| Formula | Space group | Method | Result |
|---|---|---|---|
| zircon-type ThSiO4 | - | r2SCAN | bulk modulus K 177 GPa |
| Mn2LiCl4 | P-3m1, trigonal | r2SCAN+U+rVV10 | enthalpy of formation -1.54 eV per atom |